HfCoZn (Cmcm, #63), uniaxial [100] strain of +1.5% by r2SCAN => length of lattice vector a 4.043 Å, cell length b 8.816 Å, cell parameter along the c axis 5.007 Å, density 11.27 g/cm³, average distance from each atom to its closest neighbor 2.562 Å, smallest first-neighbour distance of zinc 2.504 Å
La$_{2}$Zr$_{2}$O$_{5}$Te$_{2}$ (I4/mmm, #139), at p = 6 GPa by HSE06 => length of lattice vector a 4.066 Å, cell parameter along the c axis 25.41 Å, density 6.288 g/cm³, average distance from each atom to its closest neighbor 2.322 Å, smallest first-neighbour distance of zirconium 1.919 Å, maximum first-shell bond length around zirconium 2.090 Å
NbW$_{3}$ (Immm, #71), at p = 4 GPa by r2SCAN => length of lattice vector a 3.179 Å, cell length b 4.500 Å, cell parameter along the c axis 9.010 Å, density 16.61 g/cm³, average distance from each atom to its closest neighbor 2.742 Å, smallest first-neighbour distance of tungsten 2.738 Å
InAl$_{5}$As$_{3}$Sb$_{3}$ (P3m1, #156), biaxially strained by -0.5% in the (11-20) plane by HSE06 => length of lattice vector a 4.228 Å, cell parameter along the c axis 20.70 Å, density 4.334 g/cm³, average distance from each atom to its closest neighbor 2.544 Å, smallest first-neighbour distance of antimony 2.618 Å, maximum first-shell bond length around antimony 2.656 Å